interstitial C at the Σ3 (111)[1-10] symmetric tilt grain boundary in bcc Mo, one C atom per 0.17 nm² of boundary, pulled along its normal at 0 K with the lateral lattice held, 30-site bicrystal 4.5 Å across at its narrowest with boundaries 14 Å apart, strain counted from the clean bicrystal's length, tension positive by PBEsol (remark: a rearranged structure's, as it has already given way in part) => σn at ε = 21% 36.8 GPa, σn at ε = 24% 39.4 GPa, σn at ε = 27% 41.1 GPa
fcc Cu bicrystal with substitutional Te at its Σ5 (210)[001] symmetric tilt boundary, one Te atom per 0.14 nm² of boundary, pulled along its normal at 0 K with the lateral lattice held, 30-site bicrystal 3.6 Å across at its narrowest with boundaries 12 Å apart, strain counted from the clean bicrystal's length, tension positive by PBEsol => σn at ε = 16.5% 11.6 GPa, σn at ε = 17.25% 12.0 GPa